Calculated properties

Task: estimate the PBE0@PBE result for BaCdS2 (R-3m) (pressure: 6 GPa).
Answer: calculated smallest valence-to-conduction band gap at the same k-point 3.790 eV

Task: estimate the LDA result for InGaS2 (P-6m2).
Answer: cell volume per atom 22.5 Å³ per atom

Q: What does rev-vdW-DF2 give for ordered MnSe0.25Te0.75 (Pmm2) (shear strain of +5.4% between the [100] and [001] directions)?
A: The net magnetic moment μ is 0.00 μ_B/atom.

Task: estimate the PBE+U result for InFeTiO4 (Imma).
Answer: net magnetic moment μ 0.00 μ_B/atom